Calculated properties

HSE06 predicts that a two-dimensional structure of ScInSe$_{2}$Te has a calculated band gap of 0.81 eV.